BiScO3 (R3c), missing O atom (v_O); the study of a defect (r2SCAN, against HSE06's band edges); formation energy of V_O at midgap in the O-poor limit 1.66 eV
xenotime-type ScPO4, missing O atom (v_O); the study of a defect (r2SCAN, against HSE06's band edges); formation energy of V_O at midgap in the O-poor limit 1.31 eV